formula, space group, functional, remark, magnetization M [Bohr magnetons per atom]
Pb2BrCl3, P-4m2, r2SCAN, -, 0.00
AcKS2, "R-3m, No. 166", r2SCAN, -, 0.00
CaGa2SiO6, C2, r2SCAN, -, 0.00
TlAgCdSe2, P2/m, r2SCAN+rVV10, -, 0.00
potassium hexahydridoplatinate, "Fm-3m, No. 225", vdW-DF3-opt2, -, 0.00
wurtzite ZnTe, P63mc, r2SCAN+rVV10, -, 0.00
CuLaPbSSe2, "Cmcm, No. 63", r2SCAN+rVV10, -, 0.00
As2BaTc2, "Amm2, No. 38", r2SCAN+rVV10, the magnetic order is undecided, 0.00
F4FeITl2, "Amm2, No. 38", r2SCAN, -, 0.00
cesium hexafluorohafnate, "Amm2, No. 38", r2SCAN, -, 0.00
SnI2, Pmma, optB86b-vdW, -, 0.00
Ga2O12P3Sb, "C2, No. 5", r2SCAN, -, 0.00
TaOBr2, Pmmn, r2SCAN+rVV10, -, 0.00
B2GeSc2, "Cmmm, No. 65", r2SCAN, -, 0.00
AsCuGeZr, "P4/nmm, No. 129", r2SCAN, -, 0.00
CCa2F2N2, "P-3m1, No. 164", HSE06, -, 0.00
RbLaSe3, Pmmn, r2SCAN+rVV10, -, 0.00
Cu2LiNaTe2, "P2_1/m, No. 11", HSE06, -, 0.00
Br2FK, "Pmc2_1, No. 26", r2SCAN, -, 0.00
AgZn2GaTe4, P-42m, r2SCAN+rVV10, -, 0.00
GaPa2, "I4/mcm, No. 140", PBE, -, 0.00
CdNb2Ti, "P4mm, No. 99", r2SCAN+rVV10, the magnetic order is undecided, 0.00
B2FeNb2, "P4/mbm, No. 127", r2SCAN, -, 0.00
BrPZn2, "Pna2_1, No. 33", r2SCAN, -, 0.00